{"formula": "C", "sg": "Fd-3m", "case": "Cl on C's site, charge -2, spin 1/2, about Cs symmetry, nucleus: Cl with 3 C at 1.73 to 2.06 Å, part of the defect, 2.06 Å from the atom with the most spin", "xc": "HSE06", "remark": "the isotropic part lacks core polarization; in a test radical the isotropic part was over 25% off the all-electron value", "a_iso(³⁵Cl) [MHz]": 279, "A_aniso(³⁵Cl) (A∥ = A_iso + 2A_aniso) [MHz]": 36.6}
{"formula": "4H-SiC", "sg": "P63mc", "case": "Cl on C's site next to interstitial O, 4H polytype, charge 0, spin 1/2, on the quasi-cubic site of C, about Cs symmetry, nucleus: Cl with 2 Si at 2.10 to 2.21 Å and 1 O at 2.29 Å, part of the defect, 2.21 Å from the atom with the most spin", "xc": "DD-PBE0 on HSE06 geometries", "remark": "the isotropic part lacks core polarization", "a_iso(³⁵Cl) [MHz]": 80.6, "A_aniso(³⁵Cl) (A∥ = A_iso + 2A_aniso) [MHz]": 0.51}